Mg3TiPd4 (P4/mmm) by PBEsol (remark: without LO-TO splitting) => highest Γ-point phonon frequency 296 cm-1
tetragonal Be1 Cu2 Sn1 Te4 (#82), -2.4% uniaxial strain along [100], other dimensions held by MACE-MPA-0 (machine-learned potential) (remark: without LO-TO splitting) => highest Γ-point phonon frequency 453 cm-1
monoclinic Ag1 Au2 Br1 Se3 Te1 (#8) by PBEsol (remark: without LO-TO splitting) => highest Γ-point phonon frequency 218 cm-1
Bi2Te3-type In2Te3 by HSE06+D3(BJ) (remark: without LO-TO splitting) => highest Γ-point phonon frequency 161 cm-1
trigonal Cd3 Se2 Te1 (#156) by PBE0 (remark: without LO-TO splitting) => highest Γ-point phonon frequency 196 cm-1
TaGaOCl4 (C2) by rVV10 (remark: without LO-TO splitting) => highest Γ-point phonon frequency 511 cm-1
Sb2O2Se (I4/mmm) by SevenNet-0 (machine-learned potential) (remark: without LO-TO splitting) => highest Γ-point phonon frequency 349 cm-1
cubic As1 Co1 Zr1 (#216), +2.4% biaxial strain in the (001) plane, other dimensions held by PET-OMat-S (machine-learned potential) (remark: without LO-TO splitting) => highest Γ-point phonon frequency 229 cm-1